Formula	Symmetry	Case	Functional	Remark	Result
aqueous cleavage of the Si-C bond of Si(OH)2-CH2 in the ring Si(OH)2CH2(SiH2CH2)2 (a cluster model of SiC or SiCO) by HF	-	3 extra explicit H2O, [etchant] = 1 M, associative pathway	B3LYP-D4/C-PCM	this method missed its lab check; a lower path may exist	Gibbs energy rise at 25 °C (between the two points that set ωB97M-V's barrier) 181.8 kJ/mol
sinoite (disilicon dinitride oxide)	-	substitutional Al on the Si site neighboring substitutional C on the N site, charge 0, atom: Al with 1 O at 1.69 Å, 2 N at 1.81 to 1.83 Å and 1 C at 1.96 Å, part of the defect	HSE06 ΔSCF on r²SCAN geometries	such values missed their lab check, which had only other elements	core-level Al 2p binding-energy shift (relative to Al on Si's site at charge -1) 0.73 eV
monoclinic hafnium dioxide	-	substitutional Al on the Hf site neighboring the Li interstitial, charge 0, atom: O with 1 Li at 2.00 Å, 1 Al at 2.01 Å and 2 Hf at 2.13 to 2.20 Å, 2.0 Å from the defect	r²SCAN ΔSCF	such values missed their lab check	core-level O 1s binding-energy shift (relative to the same site in the perfect crystal) -0.11 eV; core-level O 1s binding-energy shift (relative to the mean over O's sites in the perfect crystal) -0.35 eV; initial-state part of the O 1s shift (relative to the same site in the perfect crystal) -0.13 eV; final-state (screening) part of the O 1s shift (relative to the same site in the perfect crystal) 0.02 eV
amorphous SiO2 with a surface OH density of 4.1 nm⁻²	-	loss peak (mostly the antisymmetric deformation of CH3 bonded to N) in the infrared difference spectrum (after less before, reacting groups only, field normal to the surface, 20 cm-1 line width) of the step O-H* + (O)2Hf(C5H5)(NMe2)* → (O)3Hf(C5H5)* + HNMe2 (earlier: HfCp(NMe2)3 binds at O-H and loses NMe2 as HNMe2, then the grafted group loses NMe2 as HNMe2 to another O-H), computational cell 1.5 nm² in area	r²SCAN+rVV10	not checked against measurements; one small patch, and a learned potential made the glass; the product may have lower forms	infrared intensity lost (per cell, as that of one line of the same height) 13 km/mol
reaction TiCpCl2* → TiCpCl* + Cl* on Si/Ti-terminated Ti5Si3(0001)	-	-	harmonic transition-state theory on r²SCAN+rVV10//rev-vdW-DF2	the same calculation in rev-vdW-DF2 missed its lab check on barriers; run without spin, with rev-vdW-DF2's change with spin added; the program warned about an electronic state; an adsorbate's ring lies on the surface, and has nearly left its metal	log10 of the forward rate constant in s⁻¹ (200 °C) 9.4; log10 of the forward rate constant in s⁻¹ (300 °C) 10.0; log10 of the forward rate constant in s⁻¹ (400 °C) 10.4
O-deficient site (V_O) with added H close to the a-Al2O3/a-InGaZn4O7 interface	-	0.4 Å into the a-Al2O3 from interface 2	HSE06	one site in one model; the defect moves or rebonds away from this site; a lower state of another sort isn't counted; an unsure charge correction; a lower structure may be missing; the passivant doesn't stay bonded at the defect; includes a wider rearrangement of the stack; not checked against measurements	binding energy (positive if bound) relative to interstitial H 4.5 Å into the amorphous Al2O3 (Fermi level at the VBM of amorphous InGaZn4O7) -0.91 eV; binding energy (positive if bound) relative to interstitial H 4.5 Å into the amorphous Al2O3 (Fermi level at mid-gap of amorphous InGaZn4O7) -0.91 eV; binding energy (positive if bound) relative to interstitial H 4.5 Å into the amorphous Al2O3 (Fermi level at the CBM of amorphous InGaZn4O7) -0.91 eV
amorphous 1:1:2 indium-gallium-zinc oxide	-	O atom (bonded to 2 Ga and 1 Zn; 3.50 Å from the defect) at an O vacancy with one H 4.8 Å away (charge -1; as H on metal; the missing O was bonded to 1 In and 2 Zn; the metals nearest to the vacant site are In at 1.4 Å, Zn at 2.0 Å, Zn at 2.5 Å, Zn at 3.1 Å and Zn at 3.3 Å)	LAK on r²SCAN geometries	such values missed their lab check; a learned potential made the glass; metals trap two of the electrons, and in HSE06 such forms are almost never as stable as charge +1	quadrupole coupling C_Q of ¹⁷O 4.21 MHz
NiSi (nickel monosilicide)	#62	random substitution of silicon by antimony, 12.0 defects per 100 lattice sites, i.e. 24% of the Si sublattice	PBEsol	a cell changed shape, which a film might not allow	typical distance from Sb to the nearest Sb 3.18 Å; typical distance from Sb to the nearest Si 2.93 Å; typical distance from Sb to the nearest Ni 2.45 Å; typical distance from Si to the nearest Si 2.75 Å; typical distance from Si to the nearest Ni 2.28 Å; typical distance from Ni to the nearest Ni 2.56 Å
amorphous 2:3:1 indium-gallium-zinc oxide	-	O atom (bonded to 1 In and 2 Ga at 1.83 to 2.13 Å) (the higher in coupling of 2 such), pristine, quenched model 7	LAK on r²SCAN geometries	such values missed their lab check; a learned potential made the glass	quadrupole coupling C_Q of ¹⁷O 5.12 MHz
hydrogen interstitial (H_i) in amorphous SnO2	-	156-atom supercell, sample 2, E_F at the CBM, referenced to ½H2	r2SCAN	a learned potential made the glass; the activation energy is too high, to judge by measurements on In-Ga-Zn oxides	lowest formation energy plus long-range migration barrier (charge +1) -0.45 eV
bare (10-10) facet of hexagonal wurtzite ZnO	-	surface Zn atom (bonded to 3 O, and to N of the adsorbate; 0.3 Å above the adsorbate-free surface's top heavy atom) beside the adsorbed product of the step SiH2(NEt2)2 → SiH2(NEt2)* + NEt2*, 0.75 nm⁻² coverage	r²SCAN ΔSCF on r²SCAN+rVV10 geometries	its lab check passed, but had no case like this; the product may have lower forms	core-level Zn 2p3/2 binding-energy shift (relative to the substrate's own line) 0.92 eV; initial-state part of the Zn 2p3/2 shift (relative to the substrate's own line) 0.92 eV; final-state (screening) part of the Zn 2p3/2 shift (relative to the substrate's own line) 0.00 eV
six-coordinated surface site of ScF3(100)	-	ligand transfer F* + TiCl4 → Cl* + TiFCl3, which hands Cl to a top Sc atom (originally bonded to 6 F), periodic surface cell, 1.62 nm² in area	ωB97M-V//r²SCAN+rVV10	r2SCAN+rVV10 missed its lab check on barriers; a higher saddle may lie on the way; a lower path may exist	activation barrier (from the adsorbed state) 0.79 eV; transition-state energy (relative to the separated reactants) -0.99 eV; reverse barrier (from the adsorbed products) 0.02 eV
InGaZnO4	P2/m	vacancy of In next to interstitial H, with its cations ordered, on the In site with 6 O neighbours at a mean 2.19 Å, net spin 2 μB at charge +2 and 1 μB at charge +1	HISS	the same atoms are lower as another defect; such values missed their lab check	relaxation energy (charge +1, from the geometry of charge +2) 2.21 eV
gaseous CH2C≡CH	-	name: propargyl radical	G0W0@ωB97X-D3(BJ)//ωB97X-D3(BJ)	not checked against measurements	binding energy of occupied level 1 (counted from the highest, with levels of like energy grouped) 8.7 eV; binding energy of occupied level 2 (counted from the highest, with levels of like energy grouped) 10.8 eV; binding energy of occupied level 3 (counted from the highest, with levels of like energy grouped) 11.4 eV; binding energy of occupied level 4 (counted from the highest, with levels of like energy grouped) 12.4 eV; binding energy of occupied level 5 (counted from the highest, with levels of like energy grouped) 15.8 eV; binding energy of occupied level 6 (counted from the highest, with levels of like energy grouped) 16.3 eV
a regular As-As bond with added H and F near the interface of Al2O3 on As-terminated In0.5Ga0.5As(001)	-	1.2 Å into the In0.5Ga0.5As from interface 1, the upper As-terminated (001) face of In0.5Ga0.5As against Al2O3	HISS	one site in one model; the defect moves or rebonds away from this site; includes a wider rearrangement of the stack; not checked against measurements	binding energy (positive if bound) relative to a free H atom and a free F atom (charge +2 before and after) 7.61 eV
surface reaction NH3_ads + O_ads → NH2_ads + OH_ads on Si-terminated Mo5Si3(110)	-	-	rev-vdW-DF2	the barrier may be too low, as DFT didn't follow the whole path	N-H distance in the transition state (breaking bond) 1.55 Å; H-O distance in the transition state (forming bond) 1.10 Å; magnitude of the transition state's imaginary frequency (rigid slab) 205 cm-1; net Bader charge on the adsorbate in the transition state -1.47 e; zero-point correction to the forward barrier -0.11 eV
the gas-phase ligand exchange YCl3 + Al(C2H5)3 → Y(C2H5)Cl2 + Al(C2H5)2Cl	-	-	ωB97X-D3(BJ)	-	reaction entropy at 298 K and 1 bar 14.2 J/(mol K); zero-point contribution to the reaction enthalpy -1.9 kJ/mol
F-bearing amorphous Al2O3, rearranged	-	one impact of a neutral 35 eV Ar atom, normal incidence, aimed 0.1 Å from the highest Al atom, on a line passing 0.84 Å from an F 1.3 Å above the top and 0.10 Å from an Al at the top, slab at 0 K	RPBE on r²SCAN geometries	not checked against measurements; one trajectory, not a mean; a learned potential made the glass	lasting energy change (of the relaxed slab and whatever left it, at rest, over the untouched slab and the free projectile) 0.97 eV
unsupported 6-cation-layer (010) slab cleaved from ferroelectric o-HfO2 (Pca21)	-	polar axis c, 2×1 cell, bare, doped with 1 Si for Hf per 53 Å² cell, dopants in the outermost cation layer at the face with the higher vacuum level before doping	r²SCAN+rVV10	not checked against measurements	mean effective coordination number of Si 3.9; mean bond length of Si 1.639 Å; mean Bader charge of Si 3.21 e; mean change in the bond vectors far from the dopants 0.01 Å
unpassivated θ-TaN(0001), Ta-terminated	-	ordered monolayer of the phosphonic acid C4H11O3P (R-PO(OH)2 → RPO3H* + ½ H2, R = butyl), molecules packed at 4.48 per nm², 1 to a cell	optB88-vdW on rev-vdW-DF2 geometries	not checked against measurements; noisy by about 0.05 eV	work function of the uncoated surface 5.27 eV
wurtzite GaN	P63mc	B on Ga's site next to Ca on Ga's site, charge 0, spin 1/2, about Cs symmetry, nucleus: Ga with 4 N at 1.92 to 2.02 Å, 5.25 Å from the atom with the most spin, mean of 2 alike	DD-PBE0 on HSE06 geometries	-	quadrupole coupling eQVzz/h of ⁶⁹Ga 18.1 MHz; net spin on the atom (in its Voronoi cell) 0.000 electrons
O(2×2)/Ru(0001) surface with hcp-site O at 1/4 ML coverage	-	C atom (bonded to 3 H and N; one of 10 alike) of intact adsorbed Ta(NMe2)5, 0.99 nm⁻² coverage	r²SCAN ΔSCF on r²SCAN+rVV10 geometries	not checked against measurements; the hole is probably overscreened in this small cell	core-level C 1s binding-energy shift (relative to C bonded to 3 H and N in gaseous Ta(NMe2)5, after adding the adsorbate-free surface's work function) 0.15 eV
amorphous 1:2:1 indium-gallium-zinc oxide	-	O atom (bonded to 1 In, 1 Ga and 2 Zn; 3.31 Å from the defect) at interstitial H (charge -1; as H on metal; nearest metals Zn at 1.7 Å, Ga at 1.9 Å, Zn at 2.4 Å, Ga at 2.5 Å and In at 3.4 Å)	r2SCAN	such values missed their lab check; a learned potential made the glass; usually not the lowest form at this charge	quadrupole coupling C_Q of ¹⁷O -4.23 MHz; field-gradient asymmetry η 0.73
HfZrO4 (hafnium zirconate)	#7	substitutional Al on the Hf site neighboring substitutional Y on the Zr site, polar orthorhombic phase, Hf and Zr in alternate (001) planes, charge -1, spin 1/2, about C1 symmetry, nucleus: Zr with 7 O at 2.00 to 2.31 Å, 3.2 Å from the atom with the most spin	r²SCAN on HSE06 geometries	this charge is never the stable one; the isotropic part is numerically unsure by about 3 MHz; the isotropic part lacks core polarization; in a test radical the isotropic part was over 25% off the all-electron value	isotropic ⁹¹Zr hyperfine coupling a 1.52 MHz
amorphous 1:4:1 indium-gallium-zinc oxide	-	Ga atom (neighbours O at 1.83, 1.83, 1.86 and 1.87 Å; nearest metal In at 2.97 Å; 3.98 Å from the defect) at an O vacancy holding one H (charge 0; as H on metal; the missing O was bonded to 1 In and 2 Ga; nearest metals Ga at 1.7 Å, In at 2.2 Å, Ga at 2.9 Å, Ga at 3.2 Å and Ga at 3.6 Å)	LAK on r²SCAN geometries	a learned potential made the glass; it may ionize in a larger cell; this form is never the stable one in HSE06	net s spin on the atom (in its PAW sphere) 0.006 electrons; net p spin on the atom (in its PAW sphere) 0.004 electrons; net d spin on the atom (in its PAW sphere) 0.000 electrons
aqueous silicon–hydrogen bond oxidation in the SiH(SiH3)2–H cluster model of Si with H2O2 as the oxidizer	-	oxidation in a single concerted step, etchant 1 M, no additional explicit water	DLPNO-CCSD(T)/CBS//B3LYP-D4 plus ωB97M-V/SMD solvation	this method missed its lab check; another saddle is lower in this method	Gibbs energy barrier at 25 °C (largest rise from the reactants or any minimum reached first) 178.3 kJ/mol; log10 of the Eyring rate per bond in s⁻¹ (25 °C, 1 mol/L of etchant) -18.4
splitting of surface-bound MoF2 into surface-bound MoF and one fluorine adatom on the molybdenum/silicon-terminated (110) face of tetragonal MoSi2	-	-	rev-vdW-DF2	-	Mo-F distance in the transition state (breaking bond) 4.05 Å; magnitude of the transition state's imaginary frequency (rigid slab) 135 cm-1; net Bader charge on the adsorbate in the transition state -0.73 e; zero-point correction to the forward barrier -0.02 eV
bare (111)-oriented gold surface	-	ordered monolayer of the thiol C11H22S (R-SH → RS* + ½ H2, R = undec-10-enyl), molecules packed at 5.49 per nm², 2 to a cell	optB88-vdW on rev-vdW-DF2 geometries	not checked against measurements; noisy by about 0.05 eV; without the herringbone reconstruction	work function of the uncoated surface 5.49 eV
PF3/RhAl(110) adsorption system (Al/Rh-terminated, 4.0 Al(CH3)/nm² preadsorbed)	-	slab area 1.01 × 10⁻¹⁴ cm² per cell	r²SCAN+rVV10//rev-vdW-DF2	the same calculation in rev-vdW-DF2 missed its lab check on clean surfaces	adsorption energy (negative if bound) -2.19 eV; change in adsorption energy from the clean surface (positive if weaker) -0.05 eV
gaseous AlCl2(StBu)	-	name: (tert-butanethiolato)dichloroaluminium	G0W0@ωB97X-D3(BJ)//ωB97X-D3(BJ)	-	binding energy of occupied level 1 (counted from the highest, with levels of like energy grouped) 9.7 eV
Ti2AlC	P63/mmc	MAX-phase structure, in tension along [10-10], other stresses relaxed	r2SCAN	past the first instability in r2SCAN	true tensile stress (at 15% tensile strain) 28.6 GPa; true tensile stress (at 17.5% tensile strain) 30.0 GPa; true tensile stress (at 20% tensile strain) 30.3 GPa; true tensile stress (at 22.5% tensile strain) 29.8 GPa; true tensile stress (at 25% tensile strain) 28.3 GPa
the gas-phase silylation Ir(hfac)(CO)2 + SiH4 → Ir(SiH3)(CO)2 + Hhfac	-	Hhfac: hexafluoroacetylacetone (enol), hfac: hexafluoroacetylacetonate	r²SCAN-D4//ωB97X-D3(BJ)	not checked against measurements	transition-state enthalpy at 298 K (relative to the separated reactants, singlet path, step 1 of 2) 45.2 kJ/mol